DFT results

1. α-cristobalite SiO2 (101) with silanol number αOH = 4.9 nm⁻² (single silanols), C atom (in C12H31MoN4; bonded to 3 H and C; C-C 1.54 Å; one of 3 alike) of the adsorbed product of the step O-H* + Mo(NtBu)2(NMe2)2 → O-Mo(NtBu)(NHtBu)(NMe2)2*, coverage 0.61 × 10¹⁴ cm⁻²: PBEsol ΔSCF on r²SCAN+rVV10 geometries (remark: not checked against measurements; the product may have lower forms) core-level C 1s binding-energy shift (relative to C bonded to 3 H and C in gaseous Mo(NtBu)2(NMe2)2) 0.83 eV
2. amorphous InGaZnO4 (cooled at 270 K/ps), O atom (neighbours Ga at 1.87 Å (which has 4 O), Zn at 2.04 Å (3 O), Zn at 2.06 Å (4 O), In at 2.18 Å (6 O); 2.69 Å from the defect) at interstitial H (charge -1; as H on metal; nearest metals Zn at 1.6 Å, Zn at 2.0 Å, In at 2.7 Å, Ga at 2.8 Å and Zn at 3.1 Å): LAK ΔSCF on r²SCAN geometries (remark: not checked against measurements; a learned potential made the glass; usually not the lowest form at this charge; includes a lasting rearrangement of the glass; without the cell's charged background, about 0.2 eV higher per unit of positive charge) ΔEB(O 1s) with respect to the pristine-film O average -0.14 eV